When a freestanding sheet of ordered Ta2Se0.5S0.5 (P4mm) (number of layers: 2) is calculated with PBE+D3(BJ), the ⟨dNN⟩ is 2.650 Å, the geometric thickness (center to center of the outermost atoms) is 16.40 Å and the average interlayer spacing is 9.289 Å.

We ran PBE on the (100) face of CoFeNi (I4mm) (slab thickness = 5.0 Å) and found that its ⟨dNN⟩ is 2.386 Å, its extent of the slab's atomic coordinates along the surface normal is 3.604 Å and its min. internuclear distance is 2.303 Å.

We ran r2SCAN on the (11-20) face of Al2BInP4 (P3m1) (slab thickness = 3.8 Å) and found that its ⟨dNN⟩ is 2.166 Å, its extent of the slab's atomic coordinates along the surface normal is 2.741 Å and its min. internuclear distance is 1.886 Å.

We ran PBEsol on the (11-20) face of ordered AgBr0.5I0.5 (R3m) (slab thickness = 6.7 Å) and found that its ⟨dNN⟩ is 2.655 Å, its extent of the slab's atomic coordinates along the surface normal is 5.205 Å and its min. internuclear distance is 2.609 Å.

We ran r2SCAN+rVV10 on a sheet of ZrSnS4 (P2/m) (3 layers) and found that its ⟨dNN⟩ is 2.556 Å, its geometric thickness (center to center of the outermost atoms) is 14.78 Å and its average interlayer spacing is 5.933 Å.

When the (001) surface of alpha-MoSi2 (I4/mmm) (15.6 Å film) is calculated with PBEsol, the ⟨dNN⟩ is 2.556 Å, the extent of the slab's atomic coordinates along the surface normal is 14.13 Å and the min. internuclear distance is 2.500 Å.

When the (111) face of Ag (Fm-3m) (slab thickness = 12.0 Å) is calculated with PBE, the ⟨dNN⟩ is 2.916 Å, the extent of the slab's atomic coordinates along the surface normal is 9.501 Å and the min. internuclear distance is 2.913 Å.

When the (100) face of GaIn2Sb3 (Imm2) (slab thickness = 9.0 Å) is calculated with r2SCAN, the ⟨dNN⟩ is 2.715 Å, the extent of the slab's atomic coordinates along the surface normal is 7.468 Å and the min. internuclear distance is 2.639 Å.

We ran PBE on the (010) face of ordered TaAs0.5P0.5 (Imm2) (slab thickness = 5.1 Å) and found that its ⟨dNN⟩ is 2.502 Å, its extent of the slab's atomic coordinates along the surface normal is 3.677 Å and its min. internuclear distance is 2.442 Å.

When the (11-20) surface of InGaAsBi (R3m) (8.8 Å film) is calculated with r2SCAN, the ⟨dNN⟩ is 2.564 Å, the extent of the slab's atomic coordinates along the surface normal is 7.432 Å and the min. internuclear distance is 2.420 Å.

We ran PBE on the (110) face of ordered Sc0.5Al0.5N (P4/mmm) (slab thickness = 4.3 Å) and found that its ⟨dNN⟩ is 2.053 Å, its extent of the slab's atomic coordinates along the surface normal is 2.272 Å and its min. internuclear distance is 1.942 Å.

When the (111) face of B6Y (Pm-3m) (slab thickness = 11.7 Å) is calculated with LDA, the ⟨dNN⟩ is 1.782 Å, the extent of the slab's atomic coordinates along the surface normal is 10.05 Å and the min. internuclear distance is 1.593 Å.

When the (100) face of η2-AlCu (slab thickness = 13.7 Å) is calculated with PBEsol, the ⟨dNN⟩ is 2.448 Å, the extent of the slab's atomic coordinates along the surface normal is 12.20 Å and the min. internuclear distance is 2.399 Å.

When the (110) face of Al2CuNi (P4/mmm) (slab thickness = 8.2 Å) is calculated with PBEsol, the ⟨dNN⟩ is 2.467 Å, the extent of the slab's atomic coordinates along the surface normal is 6.325 Å and the min. internuclear distance is 2.387 Å.

We ran PBEsol on the (11-20) face of AgCoCu2 (P-6m2) (slab thickness = 3.9 Å) and found that its ⟨dNN⟩ is 2.435 Å, its extent of the slab's atomic coordinates along the surface normal is 2.963 Å and its min. internuclear distance is 2.091 Å.

When the (110) face of xenotime-type LuO4P (slab thickness = 7.2 Å) is calculated with PBEsol, the ⟨dNN⟩ is 1.664 Å, the extent of the slab's atomic coordinates along the surface normal is 6.618 Å and the min. internuclear distance is 1.539 Å.